At the r2SCAN level, an O atom (bonded to 2 Ga and 1 Zn at 1.86 to 2.01 Å) in glassy InGaZnO₄ (defect-free, quenched sample 8) (remark: such values missed their lab check; a learned potential made the glass) shows a ¹⁷O quadrupole coupling C_Q (eQV_zz/h) of 4.07 MHz and an electric field gradient asymmetry parameter of 0.83.
At the LAK on r2SCAN geometries level, an O atom (bonded to 2 In and 1 Zn; 3.97 Å from the defect) at interstitial H (charge +1; as a hydroxyl; nearest metals Ga at 2.3 Å, Zn at 2.4 Å, Ga at 2.7 Å, Zn at 2.9 Å and Ga at 3.6 Å) in amorphous In-Ga-Zn-O (In:Ga:Zn = 1:1:2) (remark: such values missed their lab check; a learned potential made the glass) shows a ¹⁷O quadrupole coupling C_Q (eQV_zz/h) of 5.45 MHz.
At the HSE06 on r2SCAN geometries level, an O atom (bonded to 2 In and 2 Zn; 3.93 Å from the defect) at an O vacancy holding one H (charge -1; as H on metal; the missing O was bonded to 2 In and 1 Ga; nearest metals In at 1.9 Å, Ga at 2.1 Å, In at 2.3 Å, Zn at 2.7 Å and Zn at 3.2 Å) in amorphous In-Ga-Zn-O (In:Ga:Zn = 2:1:1) (remark: such values missed their lab check; a learned potential made the glass; it may ionize in a larger cell; metals trap two of the electrons, and in HSE06 such forms are almost never as stable as charge +1) shows a ¹⁷O quadrupole coupling C_Q (eQV_zz/h) of -4.03 MHz.
At the HSE06 on r2SCAN geometries level, an O atom (bonded to 3 In and 1 Ga at 1.92 to 2.44 Å) in amorphous In-Ga-Zn-O (In:Ga:Zn = 3:2:1) (defect-free, quenched sample 1) (remark: such values missed their lab check; a learned potential made the glass) shows a ¹⁷O quadrupole coupling C_Q (eQV_zz/h) of 3.43 MHz.
According to HSE06 on r2SCAN geometries, an O atom (bonded to 2 In and 2 Zn; 3.73 Å from the defect) at interstitial H (charge +1; as a hydroxyl; nearest metals Zn at 2.4 Å, Zn at 2.4 Å, In at 2.5 Å, Zn at 2.8 Å and In at 2.9 Å) in amorphous In-Ga-Zn-O (In:Ga:Zn = 5:1:6) (remark: such values missed their lab check; a learned potential made the glass) has a ¹⁷O quadrupole coupling C_Q (eQV_zz/h) of 3.20 MHz.
At the LAK on r2SCAN geometries level, an O atom (bonded to 4 In; 3.57 Å from the defect) at an O vacancy holding two H (charge +2; as one H on metal and a hydroxyl; the missing O was bonded to 4 In; nearest metals In at 2.0 Å, In at 2.3 Å, In at 2.4 Å, In at 3.0 Å and In at 3.7 Å) in glassy In₂O₃ (remark: such values missed their lab check; a learned potential made the glass) shows a ¹⁷O quadrupole coupling C_Q (eQV_zz/h) of 2.40 MHz.
According to HSE06 on r2SCAN geometries, an O atom (bonded to 1 In and 3 Ga; 3.57 Å from the defect) at interstitial H (charge -1; as a hydroxyl; nearest metals Ga at 2.3 Å, Ga at 2.5 Å, In at 2.7 Å, Ga at 2.9 Å and In at 3.1 Å) in non-crystalline In-Ga oxide of metal composition In:Ga = 1:2 (remark: such values missed their lab check; a learned potential made the glass; metals trap two of the electrons, and in HSE06 such forms are almost never as stable as charge +1) has a ¹⁷O quadrupole coupling C_Q (eQV_zz/h) of 3.57 MHz.
At the r2SCAN level, an O atom (bonded to 4 Zn; 3.33 Å from the defect) at an O vacancy (charge 0; the missing O was bonded to 1 In and 3 Zn; nearest metals Zn at 1.4 Å, Zn at 1.8 Å, In at 2.0 Å, Zn at 2.5 Å and Zn at 3.1 Å) in non-crystalline In-Zn oxide of metal composition In:Zn = 1:3 (remark: such values missed their lab check; a learned potential made the glass; the structure isn't a minimum in HSE06) shows a ¹⁷O quadrupole coupling C_Q (eQV_zz/h) of -2.29 MHz and an electric field gradient asymmetry parameter of 0.17.
At the r2SCAN level, an O atom (bonded to 1 In and 3 Ga; 3.07 Å from the defect) at interstitial H (charge +1; as a hydroxyl; nearest metals Ga at 2.5 Å, Ga at 2.6 Å, Ga at 2.6 Å, In at 2.8 Å and In at 2.9 Å) in non-crystalline In-Ga oxide of metal composition In:Ga = 2:1 (remark: such values missed their lab check; a learned potential made the glass) shows a ¹⁷O quadrupole coupling C_Q (eQV_zz/h) of 2.43 MHz and an electric field gradient asymmetry parameter of 0.31.
At the HSE06 on r2SCAN geometries level, an O atom (bonded to 1 In, 2 Ga and 1 Zn; 3.22 Å from the defect) at an O vacancy (charge +2; the missing O was bonded to 1 Ga and 3 Zn; nearest metals Zn at 2.2 Å, Zn at 2.4 Å, Ga at 2.7 Å, Zn at 2.9 Å and In at 3.5 Å) in amorphous In-Ga-Zn-O (In:Ga:Zn = 1:2:1) (remark: such values missed their lab check; a learned potential made the glass) shows a ¹⁷O quadrupole coupling C_Q (eQV_zz/h) of 1.50 MHz.
According to HSE06 on r2SCAN geometries, an O atom (bonded to 2 In and 1 Ga; 2.95 Å from the defect) at an O vacancy holding one H (charge +1; as H on metal; the missing O was bonded to 1 In, 1 Ga and 2 Zn; nearest metals Ga at 1.8 Å, Zn at 2.0 Å, Zn at 2.4 Å, In at 2.6 Å and Zn at 3.5 Å) in amorphous In-Ga-Zn-O (In:Ga:Zn = 2:1:3) (remark: such values missed their lab check; a learned potential made the glass; the sign means little, as η is near 1) has a ¹⁷O quadrupole coupling C_Q (eQV_zz/h) of 4.44 MHz.
According to r2SCAN, an O atom (bonded to 2 Ga and 1 Zn; 3.74 Å from the defect) at interstitial H (charge +1; as a hydroxyl; nearest metals Ga at 2.3 Å, Ga at 2.4 Å, Zn at 2.4 Å, Ga at 2.7 Å and Ga at 2.8 Å) in non-crystalline Ga-Zn oxide of metal composition Ga:Zn = 5:1 (remark: such values missed their lab check; a learned potential made the glass) has a ¹⁷O quadrupole coupling C_Q (eQV_zz/h) of 5.25 MHz and an electric field gradient asymmetry parameter of 0.47.